formula	space group	method	result
Sr2Cu3AuSn4	P-4m2, tetragonal	DFT-r2SCAN	unscreened Drude plasma energy 5.57 eV; smallest principal value of unscreened ħω_p 4.62 eV; lowest plasmon frequency 11.84 eV; −ε_1/ε_2 at 633 nm 0.76; solar absorptance at zero transmittance 36 %; daylight transmittance of a 10 nm film 44 %
K2CeAlSi4O12	C2/c	r2SCAN+U	K 3p electron count per atom (filled states) 6.0; mean energy of the filled potassium 3p states measured from the valence band edge -14.72 eV; Ce 5d electron count per atom (filled states) 1.1; mean energy of the filled cerium 5d states measured from the valence band edge -5.46 eV; Ce 4f electron count per atom (filled states) 1.2; mean energy of the filled cerium 4f states measured from the valence band edge -0.34 eV
Hf2GeN	P63/mmc, hexagonal	DFT-r2SCAN	R(450 nm) 54 %; R(550 nm) 53 %; R(633 nm) 55 %; R(650 nm) 56 %
Cr2NiPd9	P4/mmm	DFT-r2SCAN	G 60.5 GPa; E-modulus 162 GPa; Poisson ratio 0.34; volumetric mass density 10.7 g/cm^3; hydrostatic bulk modulus 173 GPa; universal anisotropy 1.2